{"formula": "Tl2SiSe3", "sg": "P-1, No. 2", "case": "H_i", "xc": "the study of a defect in DD-RSH-CAM (on r2SCAN+rVV10's structures)", "DD-RSH-CAM donor ionization energy [eV]": 1.07, "defect acceptor level above the VBM (DD-RSH-CAM) [eV]": 1.12, "depth of the deepest CTL from the closest band edge (DD-RSH-CAM functional) [eV]": 1.07}